Computed values

Formula  Case  Theory  Remark  Stretched Si-I bond length in the TS geometry (bond breaking) [Å]  ν‡ (magnitude of the imaginary frequency, fixed slab) [1/cm]  net atomic Bader charges summed over the adsorbate in the transition state [e]  ΔZPE‡ (forward) [eV]
cleavage of SiH<sub>2</sub>I<sub>2</sub>* into SiH<sub>2</sub>I* + I* on a CoSi<sub>2</sub>(111) slab terminated by Si and pre-covered by 0.7 iPr-dad per nm²  1.49 nm² cell, iPr-dad: 1,4-diisopropyl-1,4-diazabutadiene  rev-vdW-DF2  DFT didn't follow the whole path  2.64  90  -0.23  -0.04